Calculated properties

Task: estimate the PBEsol result for the (100) facet of rutile VO2 (t_film = 6.8 Å).
Answer: near-Fermi-level density of states (DOS, window half-width ≈ 0.2 eV) 0.428 states/eV per atom, spin polarisation near the Fermi level 74.59 % and highest spin moment of any atom 1.126 μB

Q: What does PBEsol give for the (110) facet of HfTi3 (space group P4/mmm) (t_film = 10.6 Å)?
A: The near-Fermi-level density of states (DOS, window half-width ≈ 0.2 eV) is 1.944 states/eV per atom.

Task: estimate the r²SCAN result for the (110) facet of CoNiSi4 (space group I41/amd) (t_film = 5.7 Å).
Answer: near-Fermi-level density of states (DOS, window half-width ≈ 0.2 eV) 0.549 states/eV per atom

Q: What does PBEsol give for Fe (space group Fm-3m) (remark: doubtful)?
A: The near-Fermi-level density of states (DOS, window half-width ≈ 0.2 eV) is 1.602 states/eV per atom and the Fermi velocity averaged over the Fermi surface is 3.781 10⁵ m/s.

Q: What does WC give for the (0001) surface of Pt2Rh (space group P-3m1) (20.4 Å film)?
A: The near-Fermi-level density of states (DOS, window half-width ≈ 0.2 eV) is 1.955 states/eV per atom.

Q: What does PBEsol give for the (110) facet of Li3Ag (space group Fm-3m) (t_film = 9.1 Å) (remark: doubtful)?
A: The near-Fermi-level density of states (DOS, window half-width ≈ 0.2 eV) is 0.383 states/eV per atom.

Q: What does LDA give for a (10-10) film of Pt2Al3 (thickness of about 11 Å, with substitution of the outermost Al by Ga)?
A: The near-Fermi-level density of states (DOS, window half-width ≈ 0.2 eV) is 0.322 states/eV per atom.

Q: What does WC give for PtNiGeSi (space group Pmn21)?
A: The near-Fermi-level density of states (DOS, window half-width ≈ 0.2 eV) is 0.311 states/eV per atom.

Q: What does PBE+D3(BJ) give for the (0001) facet of hcp Zn (t_film = 9.9 Å) (remark: doubtful)?
A: The near-Fermi-level density of states (DOS, window half-width ≈ 0.2 eV) is 0.180 states/eV per atom.

Task: estimate the PBEsol result for the (10-10) surface of Re2C (space group P63/mmc) (9.9 Å film).
Answer: near-Fermi-level density of states (DOS, window half-width ≈ 0.2 eV) 0.492 states/eV per atom

Task: estimate the PBEsol result for the (110) facet of CuPt (space group P4/mmm) (t_film = 3.9 Å).
Answer: near-Fermi-level density of states (DOS, window half-width ≈ 0.2 eV) 1.143 states/eV per atom

Q: What does PBEsol give for the (10-10) facet of Ti3CN2 (space group P-3m1) (t_film = 10.4 Å)?
A: The near-Fermi-level density of states (DOS, window half-width ≈ 0.2 eV) is 0.383 states/eV per atom.

Task: estimate the PBE result for a (11-20) film of Li3InGa (about 9 Å thick, with Cd for the outermost In).
Answer: near-Fermi-level density of states (DOS, window half-width ≈ 0.2 eV) 0.373 states/eV per atom

Q: What does r²SCAN give for the (11-20) facet of H-phase Ti2CS (t_film = 4.7 Å) (remark: doubtful)?
A: The near-Fermi-level density of states (DOS, window half-width ≈ 0.2 eV) is 0.347 states/eV per atom.

Q: What does rev-vdW-DF2 give for the (100) surface of FeB-type HfSi (space group Pnma) (6.8 Å film) (remark: doubtful)?
A: The near-Fermi-level density of states (DOS, window half-width ≈ 0.2 eV) is 0.525 states/eV per atom.

Task: estimate the PBE result for the (010) facet of RhCo2 (space group Immm) (t_film = 5.4 Å).
Answer: near-Fermi-level density of states (DOS, window half-width ≈ 0.2 eV) 1.774 states/eV per atom, spin polarisation near the Fermi level -67.12 % and highest spin moment of any atom 1.942 μB

Q: What does PBE+D3 give for the (100) facet of In2GaNSb2 (space group I-4m2) (t_film = 8.2 Å)?
A: The near-Fermi-level density of states (DOS, window half-width ≈ 0.2 eV) is 0.173 states/eV per atom.

Q: What does RPBE+D3 give for a sheet of CuSnO2 (space group P4mm) (1-layer-thick film) (remark: doubtful)?
A: The near-Fermi-level density of states (DOS, window half-width ≈ 0.2 eV) is 0.246 states/eV per atom.

Q: What does r²SCAN give for the (11-20) surface of gamma-MoC (space group P-6m2) (5.8 Å film)?
A: The near-Fermi-level density of states (DOS, window half-width ≈ 0.2 eV) is 0.530 states/eV per atom.

Q: What does PBE give for the (0001) surface of Ti (space group P6/mmm) (7.5 Å film)?
A: The near-Fermi-level density of states (DOS, window half-width ≈ 0.2 eV) is 1.624 states/eV per atom.

When Fe2O3 (R-3c) is measured, the ordered moment is 4.9 μB (α, for Fe).
Task: estimate the PBE result for Fe2O3 (space group R-3c).
Answer: near-Fermi-level density of states (DOS, window half-width ≈ 0.2 eV) 0.776 states/eV per atom, spin polarisation near the Fermi level -99.33 % and highest spin moment of any atom 0.937 μB

Q: What does PW91 give for a (110) film of NiFe (thickness ≈ 9 Å, indexed as {100} in the underlying cubic cell, Mn substituted for the outermost Fe)?
A: The near-Fermi-level density of states (DOS, window half-width ≈ 0.2 eV) is 0.807 states/eV per atom and the highest spin moment of any atom is 3.792 μB.

Q: What does PBE give for the (110) facet of TiCoNiAl (space group P4mm) (t_film = 6.3 Å)?
A: The near-Fermi-level density of states (DOS, window half-width ≈ 0.2 eV) is 0.741 states/eV per atom.

Task: estimate the PBEsol result for the (100) facet of NbWSi4 (space group Cmmm) (t_film = 9.1 Å).
Answer: near-Fermi-level density of states (DOS, window half-width ≈ 0.2 eV) 0.562 states/eV per atom

Q: What does PBE give for the (110) surface of zinc-blende GaBi (space group F-43m) (13.4 Å film) (remark: doubtful)?
A: The near-Fermi-level density of states (DOS, window half-width ≈ 0.2 eV) is 0.046 states/eV per atom.

Task: estimate the PBEsol result for the (11-20) facet of SrCu2Ga (space group R-3m) (t_film = 4.2 Å).
Answer: near-Fermi-level density of states (DOS, window half-width ≈ 0.2 eV) 0.835 states/eV per atom

Q: What does r²SCAN give for tistarite (Ti2O3) (remark: doubtful)?
A: The near-Fermi-level density of states (DOS, window half-width ≈ 0.2 eV) is 0.367 states/eV per atom.

Task: estimate the PBEsol result for the (001) surface of Al (space group Fm-3m) (4.0 Å film).
Answer: near-Fermi-level density of states (DOS, window half-width ≈ 0.2 eV) 0.506 states/eV per atom

Q: What does WC give for the (001) facet of Pd (t_film = 15.5 Å)?
A: The near-Fermi-level density of states (DOS, window half-width ≈ 0.2 eV) is 2.172 states/eV per atom.

Q: What does r²SCAN give for a sheet of GaTaTe4 (space group P2/m) (2 ML)?
A: The near-Fermi-level density of states (DOS, window half-width ≈ 0.2 eV) is 0.377 states/eV per atom.

Q: What does LDA give for the (110) facet of WMoSi4 (space group Cmme) (t_film = 3.9 Å)?
A: The near-Fermi-level density of states (DOS, window half-width ≈ 0.2 eV) is 0.526 states/eV per atom.

Task: estimate the r²SCAN result for the (11-20) facet of Hf2CN (space group R-3m) (t_film = 9.7 Å).
Answer: near-Fermi-level density of states (DOS, window half-width ≈ 0.2 eV) 0.350 states/eV per atom